First-principles data

formula, space group, system, functional, calculated E_gap [eV], experiment
WNi3Zn2, "P4/mmm, #123", -, HSE, 0.00, -
Zn4S3Te, Cm, -, DFT-LDA, 0.16, -
Hf3S4Te2, "C2/m, #12", "two-dimensional structure, 2 monolayers", DFT-LDA, 0.00, -
Sr2Ca2SbBiO, I4mm, "(100) surface, 11.9 Å film", HSE, 0.00, -
BaCuAs, Cmcm, -, r²SCAN, 0.00, -
Ni8B3C, P422, -, HSE, 0.00, -
Ge2Bi2S5, P-3m1, "sheet, 1 layer", HSE, 1.14, -
MoNiP, "Pnma, #62", "(010)-oriented surface, 10.9 Å thick film", r²SCAN, 0.00, "bulk MoNiP (Fe2P type, P-62m): band gap = 0 eV (a metal, no gap)"